Calculated properties

At the r2SCAN+rVV10 level, a shorted PbTiO3-based FeCAP (P4mm phase, (001) orientation) with Pt(001) electrodes (25 cation planes thick, ending in TiO2, fcc Pt strained to fit the film, abrupt single-domain model, at the interface that the polarization points toward) (remark: not checked against measurements) shows a surface density of contacts between the film's Ti and the electrode's Pt of 26.6 per nm², a length of the shortest contact between titanium in the film and platinum in the electrode of 2.83 angstrom and a mean interfacial bond length between film Ti and electrode Pt of 2.83 angstrom.